Computed values

* zircon-type LuVO4 (space group I41/amd), +2% uniaxial strain along [110], other dimensions held: PET-MAD-S 1.6 (machine-learned potential) energy difference ΔE with respect to the unstrained lattice 2.758 meV/atom, σ (uniaxial, tension positive) 3.352 GPa
* InCuAsO4 (space group I-4), on the lattice of AgCuAsO4: HSE (remark: doubtful: it relaxed to a cell whose proportions differ from the given one's by over 8%) electronic density of states near the Fermi level (within about 0.2 eV) 0.202 states/eV per atom
* HfPt2 (space group No. 139): PET-MAD-S 1.6 (machine-learned potential) lowest optical phonon frequency at Γ (imaginary shown as negative) 84.20 cm-1
* ordered Ge0.5Sn0.5S0.75Se0.25 (space group No. 8): N12 enthalpy of formation -0.25 eV atom⁻¹
* CuInSO (space group No. 12): TM enthalpy of formation -0.74 eV atom⁻¹
* MnFe2Si (space group Fm-3m), -0.8% biaxial strain in the (110) plane: LDA electronic density of states near the Fermi level (within about 0.2 eV) 1.003 states/eV per atom, Fermi-surface average of vF 1.357 10⁵ m/s, spin polarisation near the Fermi level 96.00 %, maximum site-projected spin moment 2.265 μB
* GaAl3PAs3 (space group Amm2), -3% biaxial strain in the (001) plane: PET-OMat-S (machine-learned potential) directionally averaged lattice thermal conductivity κL at 300 K 38.57 W/mK, average lattice thermal conductivity of the isotopically pure crystal at 300 K 39.12 W/mK
* Ti2PdTe3Se3 (space group No. 146): rVV10 arithmetic mean of the Voigt and Reuss shear moduli 13.52 GPa, modulus of elasticity (Hill average) 35.68 GPa, elastic stiffness constant C11 72.44 GPa, elastic stiffness constant C12 27.74 GPa, elastic stiffness constant C13 19.31 GPa, elastic stiffness constant C33 37.61 GPa